| Compound | Symmetry | Case | Theory | Remark | CBM depth below vacuum [eV] |
|---|---|---|---|---|---|
| (11-20) rhombohedral La2NiZnO6 surface | #148 | d_slab = 5.5 Å | DFT (PBEsol) | - | 5.7 |
| (010) monoclinic Be2ZnSe3 surface | #9 | d_slab = 16.9 Å | DFT (r2SCAN) | - | 3.1 |
| hexagonal TiS2 | #186 | nanosheet, 3-layer-thick film | DFT (r2SCAN) | doubtful: the smearing may have much effect on the result | 5.8 |
| (110) cubic Cs2NaTiF6 surface | #225 | d_slab = 6.2 Å | HISS | doubtful: this k-mesh is coarse for a metal | 1.4 |
| Mg3Sn5O8 | Cmm2 | sheet, 2 layers | HSE06+D3 | doubtful | 3.2 |
| (11-20) trigonal AcCuTeO6 surface | #149 | d_slab = 10.4 Å | BEEF-vdW | - | 6.3 |
| (110) tetragonal ZnBr2 surface | #122 | d_slab = 10.2 Å | DFT (LDA) | - | 4.1 |
| (11-20) trigonal TlCrOsO6 surface | #149 | d_slab = 7.6 Å | hybrid DFT (HSE06) | - | 5.9 |